Simulation summary

| Formula | Symmetry | Case | Functional | Result |
|---|---|---|---|---|
| magnesium heptaboride (MgB7) | Imma | Zn replacing B (site 1 of 5), 1 of 28 replaced | r²SCAN | ΔE_sub 3.88 eV |
| Ag2InSr5 | Fmmm | neutral point defect V_Sr (4-fold site), 32-atom supercell | r²SCAN | mean outward NN displacement Δr around the defect 0.167 Å; maximum displacement of a host atom from its unrelaxed position 0.230 Å |